Simulation summary

With HSE06, we obtain for Ge on Al's site next to interstitial H in wurtzite AlN in P63mc (charge -1, spin 1/2, about Cs symmetry, nucleus: N with 3 Al at 1.84 Å, 2.3 Å from the atom with the most spin) (remark: this charge is never the stable one) a nitrogen-14 hyperfine interaction tensor eigenvalue closest to zero of 66.8 MHz, an intermediate-magnitude principal value of the ¹⁴N hyperfine tensor of 66.8 MHz, an A(¹⁴N) principal value (largest in magnitude) of 88.7 MHz and a core contribution to A_iso(¹⁴N) of -6.12 MHz. Calculations on a beryllium–indium defect pair (Be_{Ga}–In_{Ga}) in GaN (charge 0, spin 1/2, about C1 symmetry, nucleus: N with 3 Ga at 1.94 Å, with the most spin) with HSE06 yield a nitrogen-14 hyperfine interaction tensor eigenvalue closest to zero of -5.94 MHz, an intermediate-magnitude principal value of the ¹⁴N hyperfine tensor of -5.95 MHz, an A(¹⁴N) principal value (largest in magnitude) of 104 MHz and a core contribution to A_iso(¹⁴N) of -37.3 MHz. Calculations on an aluminum–phosphorus defect pair (Al_{Si}–P_{Si}) in sinoite (Si₂N₂O) (charge +1, spin 1/2, about C1 symmetry, nucleus: N with 2 Si at 1.69 to 1.71 Å and 1 Al at 1.80 Å, 2.88 Å from the atom with the most spin) with HSE06 yield a nitrogen-14 hyperfine interaction tensor eigenvalue closest to zero of 2.29 MHz, an intermediate-magnitude principal value of the ¹⁴N hyperfine tensor of 2.44 MHz, an A(¹⁴N) principal value (largest in magnitude) of 12.7 MHz and a core contribution to A_iso(¹⁴N) of -3.31 MHz.